Simulation summary

| Crystal | Case | Theory | Remark | Result |
|---|---|---|---|---|
| rs-AlN with 25 cation% In | fully relaxed, single Al36In12N48 SQS | PBEsol | the same calculation in r2SCAN+rVV10 missed its lab check | total energy difference with respect to the wurtzite phase 445.3 meV per formula unit |
| one adsorbed Cl atom on an Ru(0001) substrate | - | RPBE | the same calculation in r2SCAN+rVV10 missed its lab check on barriers | E_a for hopping along the fast-diffusion direction 0.167 eV |
| Zn in place of one Si atom 2.7 Å below the Si-terminated hexagonal MoSi2(10-11) surface | - | rev-vdW-DF2 | - | Zn height above the topmost atoms of the clean surface -2.78 angstrom; off-site displacement of Zn 0.06 angstrom; shortest Zn–Si distance 2.54 angstrom; shortest Zn–Mo distance 2.60 angstrom; q_Bader(Zn) 0.01 e; greatest distance moved by a host atom 0.08 angstrom |
| interstitial H near the interface of pseudomorphic Ge on Si(001) | 2.7 Å into the Si from interface 1, bonded to 1 Ge + 1 Si at charge +1, bonded to 1 Si at charge -1 | r²SCAN | one site in one model; one charge is only metastable; its depth differs with its charge; the same calculation in HSE06 missed its lab check | +1/0 trap level above the germanium valence band edge -0.21 eV; +1/-1 trap level above the germanium valence band edge -0.41 eV |
| otherwise clean silicon(001)-2×1, strained by +3.0% in-plane | reaction PH2* → PH* + H* (decomposition of an adsorbed fragment; the group's H moves to a surface Si atom that is two bonds from its site, and its P atom bonds to a surface Si atom that is two bonds from its site) at the two atoms of one dimer (Si-PH2 and Si-H), A = 2.51 nm² per surface cell | r²SCAN+rVV10 | a bare dimer is flat rather than buckled in some state; on this stretched face a flat dimer may be lower | ΔZPE‡ from the initial state of the path -0.11 eV |
| a-SiO2 (4.1 OH/nm²) | reaction [C4H7O2]* + Ru(EtCp)2 → EtCp* + [C4H7O2]Ru(EtCp) (Ru(EtCp)2 = bis(ethylcyclopentadienyl)ruthenium) at a full inhibitor layer of butanoic acid (bound by nPrCOOH + OH* → C4H7O2* + H2O; 3.4 per nm²), less one molecule per cell,, A = 1.45 nm² per cell | r²SCAN+rVV10 | not checked against measurements; from a constrained structure, not a true saddle; one patch of a glass that a learned potential made; the slab has a lower form | saddle-point energy relative to the isolated reactants 3.19 eV; ΔE‡ (from the adsorbed state) 4.00 eV |
| β-Si3N4 (0001) facet functionalized with NH2 at 6.0/nm² and NH at 6.0/nm² | Hf atom (in C7H14HfN3; bonded to 3 N and 5 C, and to N of the surface) of the adsorbed product of the step N-Hf(C5H5)(NMe2)2* + N2H4 → N-Hf(C5H5)(NMe2)(NHNH2)* + HNMe2 (earlier: HfCp(NMe2)3 binds at N-H and loses NMe2 as HNMe2), 0.67 nm⁻² coverage | r²SCAN+rVV10 | the product may have lower forms | min. Hf-N bond distance 2.07 angstrom; distance from Hf to its farthest bonded N neighbor 2.27 angstrom; min. Hf-C bond distance 2.49 angstrom; distance from Hf to its farthest bonded C neighbor 2.57 angstrom; hafnium–nitrogen bond distance to the surface 2.08 angstrom; z coordinate relative to the highest non-hydrogen atom of the slab without adsorbate 2.1 angstrom |
| antiphase boundary on (0 1 1) with displacement vector 1/2[1 0 0] in fluorite PtAl2 | - | r²SCAN | - | V_exc per unit area 0.06 angstrom; shortest Al–Al interatomic distance 2.89 angstrom; shortest aluminum-platinum distance 2.48 angstrom; shortest Pt–Pt interatomic distance 2.92 angstrom |